{"formula": "Ni2Cu3", "sg": "C2/m", "xc": "GGA-PBEsol", "remark": "doubtful", "DOS within ~0.2 eV of EF [states/eV per atom]": 0.736}
{"formula": "CaSiTe3", "sg": "R3m", "xc": "rev-vdW-DF2", "DOS within ~0.2 eV of EF [states/eV per atom]": 0.715}
{"formula": "Ta2GaC", "case": "(10-10) film, about 8 Å thick (on the ordered crystal's own axes)", "xc": "GGA-PBEsol", "DOS within ~0.2 eV of EF [states/eV per atom]": 0.588}
{"formula": "Ti2CN", "sg": "P4/mmm", "case": "(110) surface, 8.5 Å film", "xc": "revPBE", "DOS within ~0.2 eV of EF [states/eV per atom]": 0.244}
{"formula": "ZrWN2", "sg": "P-6m2", "case": "(11-20) surface, 7.3 Å film", "xc": "GGA-PBEsol", "DOS within ~0.2 eV of EF [states/eV per atom]": 0.317}
{"formula": "RuPt4", "case": "(001) film, about 14 Å thick ({110} on the underlying cubic axes), with Au for the outermost Pt", "xc": "revPBE", "DOS within ~0.2 eV of EF [states/eV per atom]": 1.219}
{"formula": "petříčekite (copper diselenide)", "case": "(010) surface, 15.6 Å film", "xc": "GGA-PBE", "DOS within ~0.2 eV of EF [states/eV per atom]": 0.560}
{"formula": "titanium disilicide", "case": "(001) film, about 9 Å thick", "xc": "GGA-PBE", "DOS within ~0.2 eV of EF [states/eV per atom]": 0.806}